Computed values

Crystal & Symmetry & Theory & Remark & E$_{form}$ [eV atom⁻¹] \\
\hline
filled skutterudite GdFe$_{4}$P$_{12}$ & - & PBE+U & - & -0.61 \\
Li$_{2}$PbO$_{2}$ & C2/c, No. 15 & WC & - & -1.49 \\
Ca2LaMn3O7 & Pmmm & PBE+U & - & -2.59 \\
ordered HgS$_{0.25}$Se$_{0.25}$Te$_{0.5}$ & Pm, No. 6 & PBEsol & - & -0.13 \\
GaAlO$_{3}$ & Cm, No. 8 & PBE+D3 & doubtful: it includes the strain energy of another functional's geometry & -2.46 \\
Sn3Si4C5Ge2 & Cm & r²SCAN & - & 0.38 \\
LaYNb$_{2}$O$_{8}$ & C2, No. 5 & MACE-MPA-0+D3(BJ) (machine-learned potential) & - & -3.31 \\
ScIn$_{3}$B$_{3}$ & R3m, No. 160 & PET-OMat-S (machine-learned potential) & - & 0.45 \\
Zn2SSe & P3m1 & r²SCAN & doubtful: it includes the strain energy of another functional's geometry & -0.91 \\
Zn2PCl & P3m1 & PBEsol+D3(BJ) & - & -0.38 \\
GaB$_{3}$N$_{2}$P$_{2}$ & P$\bar{6}$m2, No. 187 & rVV10 & doubtful: it includes the strain energy of another functional's geometry & 0.11 \\
ZrSSe & P$\bar{6}$m2, No. 187 & PET-OMat-S (machine-learned potential) & doubtful: it includes the strain energy of another functional's geometry & -1.26 \\